A pair made of Ca replacing Al and Ca replacing Al in wurtzite aluminium nitride (charge +1, spin 3/2, about C1 symmetry, nucleus: N with 3 Al at 1.90 to 1.94 Å and 1 Ca at 2.22 Å, 3.82 Å from the atom with the most spin) was studied in HSE (remark: the ground state is unsure), where its p-orbital spin population in the atom's PAW sphere equals 0.495 electrons.
The etch step Br2(g) → Br (held as an anion, near the surface but with no covalent bond to it) + Br (on a further Ge and a further Ge), with the surface's Ge-Ge parted (the first reaction of Br2 near the Ge-Ge back bond of (*Ge)2GeBr2; once the site has reacted with 1 HBr) on Ge(100)-(2×1), with one H on each dimer atom (1.28 nm² cell) was studied in transition-state theory on RPBE//r²SCAN+rVV10 (remark: r2SCAN+rVV10 missed its lab check on barriers; another bond may react more easily), where its log10 of the rate of passage through the TS in s⁻¹ per free site from the gas-phase reactant at 1 Torr and 25 °C equals -9.1, its log10 of the rate of passage through the TS in s⁻¹ per free site from the gas-phase reactant at 1 Torr and 250 °C equals -4.4 and its log10 of the rate of passage through the TS in s⁻¹ per free site from the gas-phase reactant at 1 Torr and 600 °C equals -1.8.
Within r²SCAN on HSE06 geometries, N on O's site next to N on O's site in anatase TiO2 (I41/amd) (charge +1, spin 1/2, about Cs symmetry, nucleus: Ti with 4 O at 1.84 to 1.93 Å and 2 N at 1.90 to 2.23 Å, 2.23 Å from the atom with the most spin) (remark: hardly checked against measurements for such a metal; this charge is never the stable one; much of the isotropic part may be the PAW potential's error; the orbital term is left out, and may be large; in a test radical the isotropic part was over 25% off the all-electron value) is found to have an isotropic part of the ⁴⁷Ti hyperfine tensor of 2.86 MHz.
Within HSE, a Ga vacancy near the Al<sub>2</sub>O<sub>3</sub>/In<sub>0.5</sub>Ga<sub>0.5</sub>As(110) interface (5.0 Å into the In0.5Ga0.5As from interface 1, the upper (110) face of In0.5Ga0.5As against Al2O3, at a site bonded to 4 As, Fermi level at the VBM of In0.5Ga0.5As, against α-Ga) (remark: one site in one model; not converged with the cell's size; a hybrid's energy for a metal is a doubtful reference; not checked against measurements) is found to have a formation energy (q = -2) of 3.80 eV.